Calculated properties

## CaF2-type NiSi2, substitutional Fe impurity at the Ni site
DFT-PBEsol results
remark: not checked against measurements
triply degenerate eigenvalue of the elastic dipole tensor (> 0 for dilatation of the crystal): -4.7 eV

## the gas-phase reaction SiCl3(CH2CH2CH3) + cyclo[NHSiH2NHSiH2] → SiCl2(CH2CH2CH3)(NHSiH2NHSiH2Cl), second reactant: a molecular model of a silazane ring of two Si; surface modeled: silicon nitride
r²SCAN-D4//ωB97X-D3(BJ) results
remark: not checked against measurements; a structure keeps a stray imaginary mode; part of the path wasn't followed, so the barrier may be higher
ΔH‡(298 K) relative to separated reactants on the singlet surface: 31.9 kJ mol⁻¹

## near-interface regular Zn–O bond, a-Al2O3 on a-InGaZn4O7, 0.1 Å into the amorphous InGaZn4O7 from interface 2, total charge 0, reaction: Zn-O + H2 → Zn-H + H-O
HISS results
remark: one path at one site in one model; not checked against measurements
initial-state energy relative to the isolated neutral site and gas-phase H2: 0.70 eV
ETS − E(site⁰) − E(H2, gas): 1.70 eV
energy of the final state with respect to the neutral site plus free H2: 0.48 eV

## cubic Y2O3 (Ia-3, #206), interstitial Pd atom
hybrid DFT (HSE06) results
remark: a lower state may be missing; this method missed its lab check on levels
ZPL (h⁺ capture at q = 0): 2.89 eV
reorganisation energy λ for hole capture by a centre of charge 0: 1.84 eV
luminescence band maximum for radiative capture of a hole by the defect with charge 0: 1.06 eV
photoluminescence linewidth at 300 K for recombination of a valence-band hole with the defect in charge state 0: 0.78 eV

## cubic CoSi2 (Fm-3m, #225), Ge randomly substituted for Si, 9% of Si sites, equivalent to 5.8 per 100 total lattice sites, no thermal vibrations, isotropic average
PBEsol + Kubo-Greenwood results
remark: not checked against measurements; the extrapolation to zero broadening is over 20% unsure; may be somewhat high, as the method gives the perfect crystal a resistivity too
ρ_res: 1.5 uOhm cm
specific residual resistivity of the defects ρ0/c: 0.26 μΩ cm per % of sites

## amorphous In-Ga-Zn-O (In:Ga:Zn = 4:1:1), O atom (bonded to 2 In and 1 Ga; 2.84 Å from the defect) at interstitial H (charge -1; as a hydroxyl; nearest metals In at 2.4 Å, Zn at 2.6 Å, In at 2.8 Å, In at 2.8 Å and In at 3.1 Å)
DFT (r2SCAN) results
remark: such values missed their lab check; a learned potential made the glass; metals trap two of the electrons, and in HSE06 such forms are almost never as stable as charge +1; includes a lasting rearrangement of the glass
electric quadrupole coupling constant C_Q of the O-17 nucleus: 5.68 MHz
EFG tensor asymmetry: 0.42

## SiClI2 adsorbed on Si-terminated IrSi(011) (axes b < a < c)
rev-vdW-DF2 results
remark: some starts fell apart, so it may be short-lived
shortest adsorbate-to-substrate Si–Ir bond distance: 2.27 Å
shortest adsorbate-to-substrate I–Si bond distance: 2.74 Å
internal Cl-Si bond length of the adsorbate: 2.08 Å
length of the longest Si-I bond within the adsorbed species: 2.69 Å

## Si(111), with one H on each top Si atom, etch step (*Si)GeBr3 → *SiBr + GeBr2(g) (GeBr2 leaving), 1.15 nm² cell
rev-vdW-DF2//r²SCAN+rVV10 results
remark: r2SCAN+rVV10 missed its lab check on barriers
activation energy: 0.88 eV
reverse activation energy from the adsorbed products: 0.71 eV

## oxygen vacancy with 2 neighboring O replaced by 2 N near the interface between amorphous SiO2 and amorphous InGaZnO4 (model 2), depth in a-InGaZnO4 = 1.2 Å, relative to interface 1
hybrid DFT (HSE06) results
remark: one site in one model; this method missed its lab check
14N isotropic hyperfine interaction at the main spin-bearing atom, charge state +2: 15.8 MHz

## pristine Ru(0001), reaction PhPO3H2 → C6H6O3P* + H* (by O-H scission; PhPO3H2 = phenylphosphonic acid), cell footprint 1.01 nm²
optB88-vdW//r²SCAN+rVV10 results
remark: not checked against measurements
reaction energy before product desorption, relative to the separated reactants: -4.09 eV

## polar o-phase (Pca21) HfO2 (101) film with 8 layers of metal ions and vacuum on both sides, polar axis c, in-plane lattice relaxed, with areas as cut, with 1 × (OH⁻ added on the positive face and H⁺ added on the negative face) per 36 Å² cell
r²SCAN+rVV10 results
remark: not checked against measurements
average cation Bader charge in cation layer 7 (counted from the positive polar surface): 2.65 e
average cation Bader charge in cation layer 8 (counted from the positive polar surface): 2.60 e

## amorphous Al2O3 film surface with an areal OH density of 7.2/nm², tricarbonyl(trimethylenemethane)ruthenium adsorbed on a full inhibitor layer of aniline (bound by aniline + OH* → C6H6N* + H2O; 4.5 per nm²), A = 1.11 nm², P = 10 Pa
transition-state theory on r²SCAN+rVV10 results
remark: not checked against measurements; one patch of a glass that a learned potential made; the slab has a lower form; with estimated vibrations
log10 θ_mol,eq (fractional, non-reactive) at 250 °C: -9.9

## lone F adatom on free-standing phosphorene-like (puckered) monolayer GeS
r²SCAN+rVV10 results
q at EF = E_VBM + Eg/2: -1 e

## stack of monoclinic HfO2(001) between TaN(001) electrodes, interface (1)
DFT (r2SCAN) results
remark: one small model of the interface
number of N-Hf bonds per unit area across the electrode/oxide interface: 3.0 per nm²
arithmetic mean of the N-Hf bond lengths linking the electrode to the oxide: 2.35 Å
number of Ta-Hf bonds per unit area across the electrode/oxide interface: 0.8 per nm²
arithmetic mean of the Ta-Hf bond lengths linking the electrode to the oxide: 3.30 Å
number of Ta-O bonds per unit area across the electrode/oxide interface: 9.1 per nm²
arithmetic mean of the Ta-O bond lengths linking the electrode to the oxide: 2.14 Å

## cubic Ni3Al (Pm-3m, #221), one O atom captured by the Ni monovacancy, O 4-fold coordinated to Ni, vacancy creation included, O from H2O precursor giving off H2, Ni removed to its elemental phase
DFT (r2SCAN) results
remark: not checked against measurements; run without spin, though r2SCAN would give the crystal moments
solution energy without ZPE correction: 2.53 eV
solution energy E_sol including zero-point energy: 2.29 eV

## an isolated pair of neutral Rb and Ru atoms, lowest electronic state found, relative to the separate atoms
scalar-relativistic MP2 results
remark: not checked against measurements
interaction potential at an internuclear distance of 1.6 Å: 10.95 eV
interaction potential at an internuclear distance of 1.8 Å: 3.402 eV
interaction potential at an internuclear distance of 2 Å: 1.137 eV
interaction potential at an internuclear distance of 2.2 Å: 0.169 eV
interaction potential at an internuclear distance of 2.4 Å: -0.333 eV
interaction potential at an internuclear distance of 2.6 Å: -0.599 eV

## C in place of N at the 180° domain wall on (21-30) in wurtzite AlN, an IDB* with a kink every 2½ cells, whose step moves those kinks, at +4% biaxial strain across the polar axis, charge -1, one defect per 83 Å² of wall
r²SCAN+rVV10 results
remark: not checked against measurements; uncorrected for its images' field, which can attract the wall
activation energy of the single wall step that crosses the defect, taken in the easier direction: 0.506 eV
migration barrier for the domain-wall step through the defect, harder direction: 0.508 eV
highest overall energy barrier for domain-wall motion past the defect in the easier direction: 0.728 eV
overall energy barrier for the domain wall to pass the defect, harder direction: 0.740 eV

## hexagonal BN (P6_3mc, #186), (0001) I1 intrinsic stacking fault
LDA on r²SCAN geometries results
remark: not checked against measurements
fault energy per unit area: -123 mJ/m²

## NH3 on clean anatase TiO2(001), associative (non-dissociative) adsorption at 0.78 nm⁻²
r²SCAN+rVV10 results
remark: the real surface's reconstruction is left out; a bond of the surface opens
adsorption energy E_ads (negative = exothermic): -1.75 eV

## pristine W(110), reaction [C2H5O]* + Hf(MeCp)2Me(OMe) → Me* + [C2H5O]Hf(MeCp)2(OMe) (Hf(MeCp)2Me(OMe) = methoxo(methyl)bis(methylcyclopentadienyl)hafnium) at a full inhibitor layer of ethanol (bound by EtOH → C2H5O* + ½ H2; 6.7 per nm²), less one molecule per cell,, cell footprint 1.48 nm²
optB88-vdW//r²SCAN+rVV10 results
remark: not checked against measurements; the reference layer relaxed to a lower form
reaction energy before product desorption, relative to the separated reactants: -0.83 eV
E(separated products) − E(separated reactants): 0.00 eV

## gas-phase dissociative electron attachment e⁻ + Ti(allyl)Cl3 → Ti(allyl)Cl2⁻ + Cl
r²SCAN-D4//ωB97X-D3(BJ) results
remark: not checked against measurements; a ground state's spin is unsure
thermochemical reaction threshold ΔE(0 K): 2.38 eV

## t-ZrO2 (space group P42/nmc) with 6.25% Si placed in adjacent cation planes in turn, the planes perpendicular to b of the polar phase, Zr30Si2O64 periodic cell, no epitaxial constraint, relaxed lattice
hybrid DFT (HSE06) results
remark: not checked against measurements
computed E_gap (counting any defect levels): 5.81 eV

## gaseous MoCl3(PMe3), name: trichloro(trimethylphosphine)molybdenum
r²SCAN-D4//ωB97X-D3(BJ) results
remark: not checked against measurements; a ground state's spin is unsure
vertical IP: 6.85 eV
AIE: 6.36 eV
vertical electron affinity: 0.96 eV
EA_ad: 2.03 eV

## amorphous InGaZnO4 of low density (5.24 g/cm³), In atom (bonded to 5 O at 2.06 to 2.27 Å), defect-free, quenched sample 8
DFT (r2SCAN) results
remark: such values missed their lab check, which had only other elements; a learned potential made the glass
C_Q (e²qQ/h) of ¹¹⁵In: -189 MHz
EFG tensor asymmetry: 0.66

## AlH(CH3)I adsorbed on Al-terminated γ-TiAl(110)
optB88-vdW//rev-vdW-DF2 results
remark: the same calculation in rev-vdW-DF2 missed its lab check on binding energies; some starts fell apart, so it may be short-lived
harmonic-oscillator adsorption free energy at 10 Pa, 200 °C: -0.50 eV
harmonic-oscillator adsorption free energy at 10 Pa, 300 °C: -0.22 eV
harmonic-oscillator adsorption free energy at 10 Pa, 400 °C: 0.05 eV

## gas-phase dissociative electron attachment e⁻ + RhCp(CNMe) → Rh(CNMe) + Cp⁻, CNMe: methyl isocyanide
ωB97M-V//ωB97X-D3(BJ) results
remark: not checked against measurements; a ground state's spin is unsure
thermochemical reaction threshold ΔE(0 K): 1.07 eV

## wurtzite GaN with 8.33% La on the cation sublattice, (0001) film, εxx = εyy = -3%, single SQS cell (Ga44La4N48)
r²SCAN+rVV10 results
cell volume divided by the number of cation sites: 23.00 Å³
lattice parameter ratio c/a: 1.698
average internal structural parameter u: 0.3698
σin-plane, mean (+ tensile, − compressive): -12.1 GPa

## NH2⁻ formation from gaseous HfF(NH2) by electron-induced ion-pair dissociation, leaving HfF⁺
r²SCAN-D4//ωB97X-D3(BJ) results
remark: not checked against measurements; the spin-orbit correction may lower a closed shell slightly too much
thermochemical reaction threshold ΔE(0 K): 10.86 eV

## bare GaAs(110), Cl atom (in ClH2Si; bonded to Si) of reacted SiH2Cl2 (split into ClH2Si (on As) and Cl (on Ga)), coverage 0.74 per nm²
r²SCAN+rVV10 results
remark: other products may be lower
bond length d(Cl-Si): 2.08 Å
vertical distance above the highest heavy atom of the adsorbate-free surface: 1.6 Å

## am-SiO2 with a surface OH concentration of 4.1 per nm², Cl atom (in Cl2Zr; bonded to Zr; one of 2 alike) of the adsorbed product of the step O-H* + O-ZrCl3* → (O)2ZrCl2* + HCl (earlier: ZrCl4 binds at O-H and loses Cl as HCl), coverage 0.69 × 10¹⁴ cm⁻²
r²SCAN ΔSCF on r²SCAN+rVV10 geometries results
remark: not checked against measurements; one small patch, and a learned potential made the glass; the surface is metastable, as it has a lower form; the product may have lower forms
Cl 2p3/2 XPS chemical shift referenced to the Cl atom bonded to Zr in the free ZrCl4 molecule: -0.81 eV
initial-state part of BE(Cl 2p3/2) − BE(2p3/2 of Zr-bonded Cl in ZrCl4 gas): -0.36 eV
final-state relaxation contribution to the Cl 2p3/2 chemical shift from chlorine bonded to zirconium in the free ZrCl4 molecule: -0.45 eV

## 4H-SiC (P6_3mc, #186), complex formed by a substitutional F impurity at the C site and an interstitial O atom, 4H polytype, charge 0, spin 1/2, on the quasi-cubic site of C, about Cs symmetry, nucleus: Si with 4 C at 1.87 to 1.90 Å, 3.06 Å from the atom with the most spin
r²SCAN on HSE06 geometries results
remark: probably depends on the cell's size
site spin magnetisation (Voronoi-cell integration): 0.027 electrons

## acid ionization of [Al(OH)3(H2O)2] to [Al(OH)4]⁻ and H⁺ with loss of H2O in aqueous solution
r²SCAN-D4/SMD//B3LYP-D4 with 12 explicit outer waters results
remark: the same calculation in ωB97M-V/SMD missed its lab check; the method's mean absolute error on like measurements is 2.6 log units
acidity constant pK_a at 25 °C: 4.5